We ran r2SCAN on the Cs₂HgF₄ (001) surface (I4/mmm) (slab thickness = 21.4 Å) and found that its calculated E_gap is 2.54 eV. When a neutral Sc vacancy (next to 2 As, 1 Ge and 3 Te) in Sc4GeAsTe2 (P2/m) (32-atom cell) is calculated with r2SCAN, the DOS near E_F (about ±0.4 eV) is 0.198 states/eV per atom. When the ordered Ba₀.₅Sr₀.₅Cl₂ (112̄0) surface (R3̄m) (slab thickness = 5.0 Å) is calculated with PBEsol+D3(BJ), the ionization potential (IP) is 6.61 eV. We ran PBEsol on a two-dimensional crystal of WSTe and found that its EA is 3.71 eV. When a two-dimensional crystal of InGaSSe₂ (R3m) (1 layer thick) is calculated with HSEsol (remark: doubtful), the EA is 3.93 eV. We ran optPBE-vdW on ZrCuGaGe (P4/nmm) and found that its DOS near E_F (about ±0.4 eV) is 0.503 states/eV per atom. We ran MS-B86bl on Bi substituting for Sn in SnGeSe3 (P-31m) (1 in 6) (remark: doubtful: it includes the strain energy of another functional's geometry) and found that its substitution energy E_sub is -0.32 eV. We ran PBEsol+DMFT on molybdenum on the vanadium site in KVCl₆ (F4̄3m) (substitution level 1/4) and found that its maximum PM-phase persistent d-shell moment is 0.895 μB and its instantaneous d-shell moment (maximum over sites) is 1.809 μB.